Simulation summary

Formula	Symmetry	Method	Remark	Formation energy [eV per atom]
Ca2LaTaSe6	R-3	optB86b-vdW	doubtful: it includes the strain energy of another functional's geometry	-1.5